Calculated properties

- tetragonal ordered LaPd₂As₁.₅Sb₀.₅ (P4̄m2): WC average DOS within approximately ±0.2 eV of the Fermi level 0.437 states/eV per atom